Compound, Symmetry, System, Functional, Seebeck coefficient at 300 K (doping 1e+18 per cm³) [μV/K], Seebeck coefficient at 300 K (doping 1e+19 per cm³) [μV/K], Seebeck coefficient at 300 K (doping 1e+20 per cm³) [μV/K], Seebeck coefficient at 300 K (doping 1e+21 per cm³) [μV/K]
LiBeP, P4/nmm, valence-band holes, r2SCAN with spin–orbit coupling, 571, 373, 181, 45